Simulation summary

Ca₂SiO₄ (calcium orthosilicate) in P3̄m1, No. 164 / DFT (r2SCAN) / magnetic moment: 0.00 Bohr magnetons per atom
TiSn₄O₁₀ in P1̄, No. 2 / DFT (r2SCAN) / magnetic moment: 0.00 Bohr magnetons per atom
ScNiRu in Imma, No. 74 / DFT (r2SCAN) / magnetic moment: 0.00 Bohr magnetons per atom
Fe₄Co in I4/mmm, No. 139 / DFT (r2SCAN) / magnetic moment: 2.48 Bohr magnetons per atom
wurtsalt ZnZrN2 in P3m1 / DFT (r2SCAN) / magnetic moment: 0.00 Bohr magnetons per atom
HfZrC in Imma, No. 74 / DFT (r2SCAN) / magnetic moment: 0.00 Bohr magnetons per atom
KAgF₄ (potassium tetrafluoroargentate) in I4/mcm, No. 140 / DFT (r2SCAN) / magnetic moment: 0.00 Bohr magnetons per atom
Na₄WO₅ in P1̄, No. 2 / DFT (r2SCAN) / magnetic moment: 0.00 Bohr magnetons per atom
MgCo₄(TeO₃)₄Cl₂ in C2/c, No. 15 / r²SCAN+U+rVV10 / magnetic moment: 0.00 Bohr magnetons per atom
K4Ta3O10 in I4/mmm / DFT (r2SCAN) (remark: the magnetic order is undecided) / magnetic moment: 0.06 Bohr magnetons per atom
Ti₆TlSb in Amm2, No. 38 / DFT (r2SCAN) / magnetic moment: 0.00 Bohr magnetons per atom
AcN (actinium mononitride) in P6₃mc, No. 186 / r²SCANh / magnetic moment: 0.00 Bohr magnetons per atom
BaMg₂O₃ in P3̄m1, No. 164 / DFT (r2SCAN) / magnetic moment: 0.00 Bohr magnetons per atom
BiCuOSe (bismuth copper selenium oxide) in P4/nmm, No. 129 / DFT (r2SCAN) / magnetic moment: 0.00 Bohr magnetons per atom
CuGePSe in Pca2₁, No. 29 / DFT (r2SCAN) / magnetic moment: 0.00 Bohr magnetons per atom
GaV₃O₈ in Cm, No. 8 / hybrid DFT (HSE06) / magnetic moment: 0.00 Bohr magnetons per atom
Y₃NiAlTe₇ in P6₃, No. 173 / DFT (r2SCAN) / magnetic moment: 0.00 Bohr magnetons per atom
KInSe2 in I-42d / hybrid DFT (HSE06) / magnetic moment: 0.00 Bohr magnetons per atom
Na₂IrF₆ (disodium hexafluoroiridate) in P3̄1m, No. 162 / DFT (r2SCAN) / magnetic moment: 0.00 Bohr magnetons per atom
LaFe12B6 in R-3m / DFT (r2SCAN) / magnetic moment: 1.36 Bohr magnetons per atom
AgInTeSe in I212121 / r²SCAN+rVV10 / magnetic moment: 0.00 Bohr magnetons per atom
Ba2(NO3)(OH)3 in P-62m / rev-vdW-DF2 / magnetic moment: 0.00 Bohr magnetons per atom
Ti₄C₃O in R3̄m, No. 166 / DFT (r2SCAN) / magnetic moment: 0.00 Bohr magnetons per atom
HfZnAl in Imma, No. 74 / OFR2 / magnetic moment: 0.00 Bohr magnetons per atom
K₂B₁₂H₁₂ (dipotassium dodecahydrododecaborate) in Fm3̄, No. 202 / DFT (r2SCAN) / magnetic moment: 0.00 Bohr magnetons per atom
HfVF₆ in Fm3̄m, No. 225 / hybrid DFT (HSE06) / magnetic moment: 0.00 Bohr magnetons per atom
Mg₂NbN₃ in C2/c, No. 15 / DFT (r2SCAN) / magnetic moment: 0.00 Bohr magnetons per atom
Sn₄S₅ in C2/m, No. 12 / DFT (r2SCAN) / magnetic moment: 0.00 Bohr magnetons per atom
Ta₂FeB₂ in P4/mbm, No. 127 / DFT (r2SCAN) / magnetic moment: 0.00 Bohr magnetons per atom
TiNbC₂ in R3̄m, No. 166 / DFT (r2SCAN) / magnetic moment: 0.00 Bohr magnetons per atom
Mg₁₁Ni₄Cd₉ in Cmmm, No. 65 / DFT (r2SCAN) / magnetic moment: 0.00 Bohr magnetons per atom
AgRhS₂ in R3m, No. 160 / DFT (r2SCAN) / magnetic moment: 0.00 Bohr magnetons per atom